## N2H4* → 2 NH2* on PF3-precovered Ru(0001) (2.9 PF3/nm²), simulation cell of 1.02 nm² in the surface plane
RPBE//rev-vdW-DF2 results
remark: any barrier to entering the layer is left out
transition-state energy referenced to the vapor-phase reactant: -0.54 eV

## diamond-cubic Ge, P_{Ge}–As_{Ge}, overall spin moment 0 μB when the defect charge is +2, 1 μB when it is +1
DD-r²SCAN results
remark: the pair isn't bound at some charges; such values missed their lab check
reorganization energy in charge state +2, from the optimized geometry of charge state +1: 0.30 eV
Huang-Rhys parameter for charge state +2, from the relaxed geometry of charge state +1: 16
effective vibrational energy ħΩ of the charge +2 state along the +2/+1 configuration coordinate: 19 meV
effective vibrational energy ħΩ of the charge +1 state along the +2/+1 configuration coordinate: 15 meV

## amorphous indium gallium zinc oxide with an atomic ratio of In:Ga:Zn = 1:4:1, O atom (bonded to 3 Ga; 2.68 Å from the defect) (the lower in coupling of 2 such) at an O vacancy holding one H (charge +1; as H on metal; the missing O was bonded to 1 In and 2 Ga; nearest metals Ga at 1.8 Å, Ga at 1.9 Å, In at 2.4 Å, Ga at 3.2 Å and Ga at 3.5 Å)
r2SCAN meta-GGA results
remark: such values missed their lab check; a learned potential made the glass
NQCC C_Q for ¹⁷O: 6.04 MHz
quadrupole asymmetry parameter η: 0.47

## 2H-AlN, point defect W_{Al}, charge +1, spin 1, about C3v symmetry, nucleus: N with 4 Al at 1.91 to 1.99 Å and 1 W at 2.72 Å, 2.72 Å from the atom with the most spin
DD-PBE0 on HSE06 geometries results
isotropic ¹⁴N hfcc: -0.43 MHz
¹⁴N anisotropic hyperfine constant b (A∥ = a + 2b): -0.10 MHz
quadrupolar coupling constant C_Q for nitrogen-14: 0.99 MHz
integrated spin magnetization in the atom's Voronoi volume: 0.010 electrons